{"formula": "tetragonal MgZnSi2P4", "sg": "I-4, #82", "xc": "r²SCAN", "phonon thermal conductivity κph in the direction where it is highest, from the Boltzmann equation with r2SCAN at room temperature [W m-1 K-1]": 19.56, "lattice thermal conductivity enhancement on isotopic purification at room temperature (r2SCAN) [%]": 3.17}
{"formula": "trigonal NaAlPH", "sg": "P3m1, #156", "case": "temperature: 300", "xc": "r2SCAN+rVV10", "phonon thermal conductivity κph in the direction where it is highest, from the Boltzmann equation with r2SCAN at room temperature [W m-1 K-1]": 4.83, "directionally averaged lattice thermal conductivity κl at room temperature for a monoisotopic composition (Peierls–Boltzmann equation, r2SCAN) [W m-1 K-1]": 4.03, "r2SCAN BTE 4ph share of heat-carrying phonon scattering at room temperature [%]": 28.1, "Λ50 at room temperature (phonon BTE, r2SCAN) [nm]": 9.0, "a-axis lattice thermal conductivity at room temperature (r2SCAN, phonon BTE) [W m-1 K-1]": 4.83, "lattice contribution to the thermal conductivity along b at room temperature (Boltzmann transport, r2SCAN meta-GGA) [W m-1 K-1]": 4.83}